Computed values

CsTl(SO$_4$)$_2$ (space group P-3) was studied in DFT-r2SCAN, where its electron effective mass m$_n$* (density of states) equals 1.7 m_0, its effective density of states at the conduction band edge at 300 K equals 5.5e+19 per cm³, its ΔE to next CB equals 3.86 eV, its hole effective mass equals 5.6 m_0, its valence-band density-of-states effective mass equals 8.9 m_0 and its VB effective density of states at 300 K equals 6.6e+20 per cm³.

Within r2SCAN+rVV10, C$_6$H$_{14}$O (space group C2/m) is found to have an electron effective mass m$_n$* (density of states) of 1.1 m_0, an effective density of states at the conduction band edge at 300 K of 2.8e+19 per cm³, a ΔE to next CB of 0.69 eV, a hole effective mass of 5.6 m_0, a valence-band density-of-states effective mass of 7.6 m_0 and a VB effective density of states at 300 K of 5.3e+20 per cm³.

Within r2SCAN+rVV10, potassium tantalum selenide (K$_3$TaSe$_4$) (space group Pnma) is found to have an electron effective mass m$_n$* (density of states) of 2.9 m_0, an effective density of states at the conduction band edge at 300 K of 1.2e+20 per cm³, a ΔE to next CB of 0.00 eV, a hole effective mass of 1.9 m_0, a valence-band density-of-states effective mass of 1.7 m_0 and a VB effective density of states at 300 K of 5.8e+19 per cm³.

CaSnSe2 (space group P4/nmm) was studied in r2SCAN+rVV10, where its electron effective mass m$_n$* (density of states) equals 0.78 m_0, its effective density of states at the conduction band edge at 300 K equals 1.7e+19 per cm³, its ΔE to next CB equals 0.06 eV, its hole effective mass equals 0.10 m_0, its valence-band density-of-states effective mass equals 0.83 m_0 and its VB effective density of states at 300 K equals 1.9e+19 per cm³.

Within DFT-r2SCAN, sodium gallium chromium oxide (NaGaCr$_2$O$_8$) (space group C2/m) is found to have an electron effective mass m$_n$* (density of states) of 4.5 m_0, an effective density of states at the conduction band edge at 300 K of 2.4e+20 per cm³, a ΔE to next CB of 0.30 eV, a hole effective mass of 2.4 m_0, a valence-band density-of-states effective mass of 4.4 m_0 and a VB effective density of states at 300 K of 2.3e+20 per cm³.

Pb$_3$Sb$_2$Te$_2$S$_4$ (space group R-3m) was studied in r2SCAN+rVV10, where its electron effective mass m$_n$* (density of states) equals 0.14 m_0, its effective density of states at the conduction band edge at 300 K equals 1.3e+18 per cm³, its ΔE to next CB equals 0.48 eV, its hole effective mass equals 0.16 m_0, its valence-band density-of-states effective mass equals 0.15 m_0 and its VB effective density of states at 300 K equals 1.4e+18 per cm³.

C$_{19}$H$_{12}$O$_2$S$_2$ (space group C2/c) was studied in r2SCAN+rVV10, where its electron effective mass m$_n$* (density of states) equals 4.4 m_0, its effective density of states at the conduction band edge at 300 K equals 2.3e+20 per cm³, its ΔE to next CB equals 0.00 eV, its hole effective mass equals 6.7 m_0, its valence-band density-of-states effective mass equals 6.7 m_0 and its VB effective density of states at 300 K equals 4.4e+20 per cm³.

Within DFT-r2SCAN, EuBe$_2$(BO$_3$)$_2$ (space group Fddd) is found to have an electron effective mass m$_n$* (density of states) of 0.32 m_0, an effective density of states at the conduction band edge at 300 K of 4.5e+18 per cm³, an energy offset of the next same-spin conduction band of 0.37 eV, an energy of the opposite-spin conduction band minimum above the CBM of 0.32 eV, a valence-band density-of-states effective mass of 45 m_0 and a VB effective density of states at 300 K of 7.7e+21 per cm³.